DFT results

orthorhombic Zn$_{2}$Cd$_{3}$TeSe$_{4}$ in Imm2, No. 44 / HSE06+SOC / undoped Seebeck coefficient (a, 900 K): -67 μV/K / undoped Seebeck coefficient (b, 900 K): -748 μV/K / undoped Seebeck coefficient (c, 900 K): -628 μV/K
CaZn2(PO4)2 in P-1 / r2SCAN / strongest infrared line: 1014 cm-1 / strongest infrared line's intensity: 1157 km/mol / total infrared intensity: 7880 km/mol / highest polar longitudinal frequency: 1196 cm-1
antifluorite Rb$_{2}$S in Fm$\bar{3}$m, No. 225, T = 300 K / r2SCAN+rVV10 / frequency below which heat is carried (50%): 41 cm-1 / frequency below which heat is carried (90%): 72 cm-1
orthorhombic Al$_{3}$FeSi$_{2}$ in Pbcn, No. 60, Al 2p photoelectron line, reference: aluminium, in space group 225 / r2SCAN / binding energy from the Fermi level: 72.41 eV / binding energy shift: -0.29 eV / initial state part of the shift: -0.50 eV / screening part of the shift: 0.21 eV